DFT results

the Rh adatom on the Al-terminated (111) surface of CsCl-type RhAl (bulk-truncated surface, most stable termination) was studied in RPBE + transition-state theory with r²SCAN vibrations (remark: the same calculation in r2SCAN missed its lab check on pure metals' adatoms; this ideal face wouldn't be stable in equilibrium), where its log10[D_defect (cm²/s)] at T = 300 °C equals -18.6.
Within PBEsol + transition-state theory with r²SCAN vibrations, Al-Lu divacancy in Al2Lu (Fd-3m) (remark: the same calculation in r2SCAN missed its lab check on diffusion in compounds) is found to have a log10 D_d (D_d in cm²/s, diffusivity of the defect itself, T = 300 °C) of -8.8.
the Si adatom on Os/Si-terminated CsCl-type OsSi(110) (ideal cut) was studied in RPBE + transition-state theory with r²SCAN vibrations (remark: the same calculation in r2SCAN missed its lab check on pure metals' adatoms; this ideal face wouldn't be stable in equilibrium), where its log10 of the defect diffusion coefficient in cm²/s at 300 °C perpendicular to [001] equals -5.8.
Ru vacancy in Ru2Si (Pnma) was studied in r²SCAN + transition-state theory with r²SCAN vibrations (remark: this method missed its lab check on diffusion in compounds), where its log₁₀ of the defect's own diffusivity parallel to a (cm²/s, not multiplied by defect concentration) at 300 °C equals -17.0.
the Ni vacancy on Si-terminated MnP-type NiSi(101) (top atoms shifted to the lowest form found in the cut's own cell) was studied in r²SCAN + transition-state theory with r²SCAN vibrations (remark: this method missed its lab check on pure metals' adatoms; a lower path may exist; may depend on the cell's size; this form of the face wouldn't be stable in equilibrium), where its log10 of the defect diffusion coefficient in cm²/s at 300 °C perpendicular to [010] equals -21.1.
Si_Hf–V_Hf defect complex in HfSi (Pnma) was studied in PBEsol + transition-state theory with r²SCAN vibrations (remark: the same calculation in r2SCAN missed its lab check on diffusion in compounds; a lower path may exist), where its log₁₀ of the defect's own diffusivity parallel to b (cm²/s, not multiplied by defect concentration) at 300 °C equals -26.8.
Within PBEsol + transition-state theory with r²SCAN vibrations, the Ni adatom on Al/Ni-terminated D513 Ni2Al3(11-20) (ideal cut) (remark: the same calculation in r2SCAN missed its lab check on pure metals' adatoms; this ideal face wouldn't be stable in equilibrium) is found to have a log10 of the surface-defect hopping diffusivity in cm²/s at 300 °C, parallel to [001] of -23.2, a log10 of the surface mass-transport diffusivity δD (cm³/s) at 100 °C along [001], stoichiometric crystal of -47.1, a log10 of the surface mass-transport diffusivity δD (cm³/s) at 300 °C along [001], stoichiometric crystal of -33.9 and a log10 of the surface mass-transport diffusivity δD (cm³/s) at 400 °C along [001], stoichiometric crystal of -30.3.
Within r²SCAN + transition-state theory with r²SCAN vibrations, a vacancy on the Al sublattice in TiAl2 (Cmmm) (with lattice parameters ordered a < b) (remark: this method missed its lab check on diffusion in compounds) is found to have a log₁₀ of the defect's own diffusivity parallel to b (cm²/s, not multiplied by defect concentration) at 300 °C of -16.1.